First-principles data

Task: estimate the DFT (r2SCAN) result for hexagonal V3C (P6_322, hexagonal).
Answer: density 5.86 g/cm³, energy above competing phases 111 meV/atom, cohesive energy 5.73 eV/atom and states at Fermi level 0.76 per eV per atom

Task: estimate the DFT-PBEsol result for cubic MnU (Fd-3m, cubic).
Answer: density 16.12 g/cm³, energy above competing phases 18 meV/atom and states at Fermi level 1.15 per eV per atom

Q: What does DFT (r2SCAN) give for Cu2In2SiS6 (Cc)?
A: The density is 4.19 g/cm³, the energy above competing phases is 47 meV/atom and the cohesive energy is 3.81 eV/atom.
As measured, Cu2In2SiS6 (monoclinic) has a density of 4.2342 g/cm³ (X-ray density).

Q: What does r²SCAN+U give for monoclinic V3MgCu4KO13 (P2_1/m, monoclinic)?
A: The density is 4.25 g/cm³ and the energy above competing phases is 3 meV/atom.

Task: estimate the DFT (r2SCAN) result for trigonal SnCu2BaS4 (P3_121, trigonal).
Answer: density 4.58 g/cm³, energy above competing phases -14 meV/atom and cohesive energy 4.07 eV/atom
In the lab, SnCu2BaS4 (trigonal, P31) shows a density of 4.532 g/cm³ (directly measured density).

Q: What does r²SCAN+U give for triclinic Mo2La4CaO12 (P-1, triclinic)?
A: The density is 5.84 g/cm³.

Q: What does DFT (r2SCAN) give for orthorhombic Zn4Ni4Sr3 (Immm, orthorhombic)?
A: The density is 6.07 g/cm³, the energy above competing phases is 145 meV/atom, the cohesive energy is 2.78 eV/atom and the states at Fermi level is 0.51 per eV per atom.

Task: estimate the r²SCAN+U result for Mn2OF3 (Imma).
Answer: density 4.24 g/cm³ and energy above competing phases 31 meV/atom

Q: What does DFT (r2SCAN) give for monoclinic (CH7N4)2(C3H2N8) (P2_1, monoclinic)?
A: The density is 1.50 g/cm³, the energy above competing phases is 174 meV/atom and the cohesive energy is 4.15 eV/atom.

Q: What does r²SCAN+U give for triclinic Ni5Li3O10 (P-1, triclinic)?
A: The density is 4.73 g/cm³ and the energy above competing phases is 45 meV/atom.

Q: What does DFT (r2SCAN) give for orthorhombic NbPbO3 (Imma, orthorhombic)?
A: The density is 8.68 g/cm³, the energy above competing phases is 174 meV/atom, the cohesive energy is 5.73 eV/atom and the states at Fermi level is 0.40 per eV per atom.

Task: estimate the r²SCAN+rVV10 result for ZrHSe (P-6m2).
Answer: density 6.69 g/cm³, energy above competing phases 138 meV/atom, cohesive energy 4.71 eV/atom and states at Fermi level 0.56 per eV per atom